Simulation summary

the aqueous oxidation of the Ge-Ge bond of GeH(GeH3)2-GeH3 (a cluster model of germanium) by HO2⁻, 3 further explicit waters, etchant at 1 mol/L, one-step oxidation; B3LYP-D4/C-PCM (remark: this method missed its lab check; ωB97M-V's barriers for Ge and SiGe are far above those from measured etch rates); G(top) − G(bottom) at 25 °C for the two points that set the ωB97M-V barrier 118.3 kJ mol⁻¹
neutral hydrolysis of the Si–O bond in Si(OH)3-OPO(OH)2 (a cluster model of phosphosilicate glass) in aqueous solution, 3 additional explicit water molecules, pure water, associative mechanism; B3LYP-D4/C-PCM (remark: this method missed its lab check); G(top) − G(bottom) at 25 °C for the two points that set the ωB97M-V barrier 64.0 kJ mol⁻¹
cleavage of the Ga–O bond by H3PO4 in water for the Ga(OH)2(H2O)-OGa(OH)2(H2O) cluster model of Ga2O3, 3 extra explicit H2O, [etchant] = 1 M, incoming ligand coordinates to the metal first; B3LYP-D4/C-PCM (remark: this method missed its lab check; the metal has fewer neighbors than in many solids, so may react far more easily than its film; the metal may hold too few waters; ωB97M-V's barriers on metals are below measured ones; forms with a further bridge, which can be much lower, were left out); G(top) − G(bottom) at 25 °C for the two points that set the ωB97M-V barrier 30.4 kJ mol⁻¹
the aqueous cleavage of the Ta-O bond of TaO(OH)2-OTaO(OH)2 (a cluster model of Ta2O5) by H2O2 (keeping its O-O bond), 3 further explicit waters, etchant at 1 mol/L, a path on which the metal first binds the new group; B3LYP-D4/C-PCM (remark: this method missed its lab check; the metal has fewer neighbors than in many solids, so may react far more easily than its film; the metal may hold too few waters; ωB97M-V's barriers on metals are below measured ones; forms with a further bridge, which can be much lower, were left out); G(top) − G(bottom) at 25 °C for the two points that set the ωB97M-V barrier 61.3 kJ mol⁻¹
HF-mediated splitting of the Hf–O bond in the Hf(OH)3-OSi(OH)3 cluster model of hafnium silicate in aqueous media, 3 extra explicit H2O, [etchant] = 1 M, incoming ligand coordinates to the metal first; B3LYP-D4/C-PCM (remark: this method missed its lab check; the metal has fewer neighbors than in many solids, so may react far more easily than its film; the metal may hold too few waters; ωB97M-V's barriers on metals are below measured ones; forms with a further bridge, which can be much lower, were left out); G(top) − G(bottom) at 25 °C for the two points that set the ωB97M-V barrier 54.7 kJ mol⁻¹
aqueous cleavage of the Si-O bond of Si(CH(CH3)2)(OH)2-OSiH3 (a cluster model of a low-k film or a silane's monolayer) by water, 3 additional explicit water molecules, pure water, associative mechanism; B3LYP-D4/C-PCM (remark: this method missed its lab check); G(top) − G(bottom) at 25 °C for the two points that set the ωB97M-V barrier 117.6 kJ mol⁻¹
aqueous wet-etch step in which NH3 breaks the Si-F bond of Si(SiH3)3-F (a cluster model for silicon previously etched with a halogen), 3 additional explicit H₂O, etchant at 1 mol L⁻¹, associative reaction path; B3LYP-D4/C-PCM (remark: this method missed its lab check); G(top) − G(bottom) at 25 °C for the two points that set the ωB97M-V barrier 75.3 kJ mol⁻¹
the aqueous cleavage of the Si-H bond of SiF3-H by F⁻, 3 further explicit waters, etchant at 1 mol/L, associative path; B3LYP-D4/C-PCM (remark: this method missed its lab check); G(top) − G(bottom) at 25 °C for the two points that set the ωB97M-V barrier 72.3 kJ mol⁻¹